4H-SiC, Bi at the C position, 4H phase, 1×10²⁰ cm⁻³ defects on C h sites, charge state +1, without free-carrier scattering, orientationally averaged; HSE06 (partly with r2SCAN force constants) + T-matrix and Boltzmann transport (remark: the same calculation in r2SCAN missed its lab check on dopants that give free carriers; the defect's scattering is probably a little low; from a small supercell, whose images affect the defect strongly); relative decrease in lattice thermal conductivity κL at 300 K: 73 %; defect contribution to the thermal resistivity at 300 K: 5.8 m K/kW
ZnInGaO4 [R3m], Hf on Ga's site, ordered model, charge +1, no free-carrier scattering, 1e20 defects/cm³, averaged over directions; PBEsol (partly with r2SCAN force constants) + T-matrix and Boltzmann transport (remark: the same calculation in r2SCAN missed its lab check on dopants that give free carriers; the defect's scattering is probably a little low; the real, disordered material conducts heat much less well; probably a little high, from the phonon mesh); relative decrease in lattice thermal conductivity κL at 300 K: 15 %; defect contribution to the thermal resistivity at 300 K: 7.4 m K/kW
C [No. 227], Cu in an interstitial position, q = +1, n_def = 1 × 10²⁰ cm⁻³, no scattering by free carriers; HSE06 (partly with r2SCAN force constants) + T-matrix and Boltzmann transport (remark: the same calculation in r2SCAN missed its lab check on dopants that give free carriers; may not be converged in the phonon mesh; from a small supercell, whose images affect the defect strongly); relative decrease in lattice thermal conductivity κL at 300 K: 89 %; defect contribution to the thermal resistivity at 300 K: 3.0 m K/kW